With vdW-DF3-opt2, we obtain for CuNb8Si2S16F6 (P-3m1) an exfoliation energy normalised by in-plane area of 8.2 meV/Å^2.
With r²SCAN, we obtain for the (001) facet of CsAlO(TeO3) (Pnma) a surface energy of 0.21 J/m².
With the study of a defect (r2SCAN, against HSE06's band edges, with one trapped carrier's self-interaction removed), we obtain for Li_Mg in Mg3B2N4 (Ccce) a dopant E_form (mid-gap Fermi level) of 1.78 eV.
Calculations on Tl4Hf3O12 (P-1) with HSE06 yield a computed lowest direct bandgap of 2.62 eV and a computed Eg^SOC of 2.52 eV.